Simulation summary

compound	method	remark	activation energy for migration of the W–vacancy pair on Ir sites [eV]
W diffusion in Ir (bulk)	PBEsol	the same calculation in r2SCAN missed its lab check	3.34